First-principles data

Formula	Space group	Case	Theory	Result
BaVO$_2$(AsO$_4$)	P2$_1$/c	(010) facet, O termination above Ba	r²SCAN	energy of occupied surface states above the valence band maximum 0.39 eV; half the trace of the surface stress tensor (tensile positive) 0.5 N/m
Cu$_4$TiTe$_4$	I$\bar{4}$2m	(001) facet, Cu termination above 2 Te, from the bulk band edges	r²SCAN	VBM depth below vacuum 4.30 eV